{"compound": "tetragonal BaNd2ZnS5", "space_group": "I4/mcm", "method": "r2SCAN", "static dielectric constant": 20}
{"compound": "Zn2SeS", "space_group": "P3m1", "method": "r2SCAN", "static dielectric constant": 9}
{"compound": "Ag2NiVS4", "space_group": "P-42m", "method": "r²SCAN+U and HSE06", "static dielectric constant": 6}
{"compound": "monoclinic potassium tetrafluoromanganate(III)", "space_group": "P2_1/c", "method": "r²SCAN+U and HSE06", "static dielectric constant": 6}
{"compound": "monoclinic As2P", "space_group": "Cm", "method": "r²SCAN and r²SCAN+rVV10", "static dielectric constant": 13}
{"compound": "monoclinic Mg3PtO2(BO3)2", "space_group": "C2/m", "method": "r2SCAN", "static dielectric constant": 8}
{"compound": "orthorhombic iron oxyfluoride", "space_group": "Pmn2_1", "method": "r²SCAN+U and HSE06", "static dielectric constant": 14}
{"compound": "monoclinic Sr2ScTaO6", "space_group": "C2/m", "method": "r2SCAN", "static dielectric constant": 34}